InGaZnO₄ (amorphous, low density, 5.53 g/cm³), Zn atom (bonded to 4 O; 3.18 Å from the defect) at an O vacancy holding one H (charge -1; as H on metal; the missing O was bonded to 1 Ga and 2 Zn; nearest metals Ga at 1.6 Å, Zn at 2.4 Å, Zn at 2.8 Å, Zn at 3.3 Å and Ga at 3.3 Å) by LAK on r²SCAN geometries (remark: such values missed their lab check; a learned potential made the glass; metals trap two of the electrons, and in HSE06 such forms are almost never as stable as charge +1) -> QCC C_Q for Zn-67 -22.1 MHz